Computed values

PBE+D3(BJ) run on MoVS2Se2 in P3m1, +1.2% isotropic strain within the (0001) plane finished: out-of-plane strain ε_⊥ for the (0001) orientation = -0.519 %
DFT-PBEsol run on beta-silicon nitride, uniaxially strained by +3.6% along [11-20], zero transverse strain finished: ΔE vs. the undeformed cell = 16.77 meV/atom, uniaxial stress (tension positive) = 14.21 GPa
DFT-HSE06 run on cubic potassium cadmium fluoride finished: calculated band gap = 5.10 eV
optB88-vdW run on SnGe2Si3N8 in Pm finished: conduction-band effective mass = 0.37 m_0
GFN1-xTB (tight binding) run on lead selenide, 2D sheet, biaxial in-plane strain ε = +2.4% finished: softest optical mode frequency at q = 0 (negative if unstable) = -45.91 cm⁻¹
DFT-PBEsol run on CoAl3 in Pm-3m finished: average DOS within approximately ±0.2 eV of the Fermi level = 0.373 states/eV per atom, avg. Fermi velocity v_F = 5.515 10⁵ m/s
DFT (LDA) run on ZrWN in Cm finished: average DOS within approximately ±0.2 eV of the Fermi level = 0.342 states/eV per atom
DFT-HSE06 run on ordered Sc0.5Al0.5N in P4/mmm finished: calculated band gap = 1.82 eV